DFT results

Within ωB97M-V//ωB97X-D3(BJ), the gas-phase dissociation CrO2H2⁺ (rearranged) → Cr(O)H2 + O⁺ (remark: not checked against measurements; unsure, as CCSD(T) disagrees; the double hybrid and the other functionals disagree) is found to have a dissociation energy at 0 K of 10.46 eV.

Within r²SCAN, CaGe (Cmcm) (r2SCAN-relaxed structure, c < a < b) is found to have a mean Fermi velocity of 5.39 ×10⁵ m/s.

The 11 O atoms (those within 4 Å of the defect) at interstitial H (charge -1; as H on metal; nearest metals Zn at 1.7 Å, In at 1.9 Å, Ga at 3.1 Å, Ga at 3.4 Å and Zn at 3.4 Å) in low-density amorphous InGaZnO4 (5.53 g/cm³) was studied in r²SCAN (remark: not checked against measurements; a learned potential made the glass; usually not the lowest form at this charge; without the cell's charged background, about 0.2 eV higher per unit of positive charge), where its mean initial-state O 1s binding-energy shift (relative to the same atoms without the defect) equals -0.17 eV.

A Ga atom (bonded to 4 O; to 5 O without the defect; 2.12 Å from the defect) at an O vacancy (charge 0; the missing O was bonded to 1 In and 2 Ga; nearest metals Ga at 1.2 Å, In at 1.9 Å, Ga at 2.1 Å, Ga at 3.3 Å and Zn at 3.4 Å) in a-InGaZnO (In:Ga:Zn = 2:1:2) was studied in r²SCAN (remark: such values missed their lab check; a learned potential made the glass; it may ionize in a larger cell; the sign means little, as η is near 1), where its quadrupole coupling C_Q of ⁷¹Ga equals 12.8 MHz and its field-gradient asymmetry η equals 0.92.

an O vacancy near the interface of SiO2 on the ±c polar faces of 4H-SiC (d = 0.9 Å into a-SiO2 from interface 1, 4H-SiC(0001) Si face / a-SiO2, 2 Si nearest neighbors) was studied in HISS (remark: one site in one model; the same calculation in HSE06 missed its lab check), where its effective correlation energy U (charge +1) equals -1.23 eV.

Within HSE06, the point defect Re_Ga in GaAs (gallium(III) arsenide) (net magnetization 1 μB (q = +1), 0 μB (q = 0)) (remark: such barriers missed their lab check, and real ones can be far lower) is found to have a classical capture barrier from the configuration-coordinate curves (hole capture at charge 0) of 0.15 eV and a Marcus capture barrier (hole capture at charge 0) of 0.14 eV.

Within r2SCAN + defect scattering theory, chlorine displaced off-center from the titanium lattice site in Al3Ti (titanium trialuminide) (I4/mmm) (TiAl3 prototype, Pearson symbol tI8) (remark: not checked against measurements) is found to have a residual resistivity in the dilute limit (averaged over directions) of 42.1 μΩ cm per at.%, a residual resistivity in the dilute limit (along a) of 39.0 μΩ cm per at.% and a residual resistivity in the dilute limit (along c) of 48.2 μΩ cm per at.%.

A Zn atom (bonded to 3 O and 1 H; to 4 O without the defect; 1.76 Å from the defect) at an O vacancy holding one H (charge -1; as H on metal; the missing O was bonded to 1 Ga and 3 Zn; nearest metals Zn at 1.5 Å, Zn at 1.6 Å, Zn at 1.8 Å, Zn at 2.0 Å and Zn at 3.3 Å) in amorphous gallium-zinc oxide (1:2 Ga:Zn) was studied in HSE06 on r2SCAN geometries (remark: such values missed their lab check; a learned potential made the glass; metals trap two of the electrons, and in HSE06 such forms are almost never as stable as charge +1), where its quadrupole coupling C_Q of ⁶⁷Zn equals -25.1 MHz.

CHCHCHCC adsorption on Ni-terminated δ-Ni2Si(100), axes ordered b < a < c was studied in optB88-vdW//rev-vdW-DF2 (remark: the same calculation in rev-vdW-DF2 missed its lab check), where its formation energy (against CH4(g) and H2(g)) equals 6.76 eV.

gaseous ZnMe(NSi2H6) (name: (disilylamido)(methyl)zinc) was studied in ωB97M-V//ωB97X-D3(BJ), where its root-mean-square radius of the extra electron's orbital in the relaxed anion equals 2.3 Å.

the aqueous cleavage of the Si-O bond of Si(CH3)2(CH2OC(O)(C(CH3)(=CH2)))-OCH2CH3 by OH⁻ (extra explicit waters: 3, etchant: 1 M, mechanism: associative) was studied in r2SCAN-D4/SMD//B3LYP-D4 (remark: this method missed its lab check), where its Gibbs energy of the reactant complex relative to the separated reactants (25 °C) equals 28.8 kJ/mol, its Gibbs energy of the first transition state relative to the separated reactants (Si-O forms and H transfer, 25 °C) equals 53.5 kJ/mol, its Gibbs energy of the intermediate relative to the separated reactants (adduct, 25 °C) equals 46.9 kJ/mol, its Gibbs energy of the second transition state relative to the separated reactants (Si-O breaks, 25 °C) equals 54.7 kJ/mol and its Gibbs energy of the product complex relative to the separated reactants (25 °C) equals -8.1 kJ/mol.

Within r2SCAN+rVV10, the reaction P=O + NH3 → P(NH2)-OH of one molecule with one P=O bond in borophosphosilicate glass with three B and two P to 14 Si (modelled as Si28B6P4O75) (at one 1.45 Å bond picked as typical, with the attacked P bonded to O at 1.45, O at 1.57, O at 1.57 and O at 1.60 Å, and the double bond's O to 1 P, in the product) (remark: the glass is a bond-switching model) is found to have a Bader charge of the attacked P of 3.71 e, a Bader charge of the double bond's O of -1.37 e, a Bader charge of the molecule's N of -1.57 e and a Bader charge of the transferred H of 0.64 e.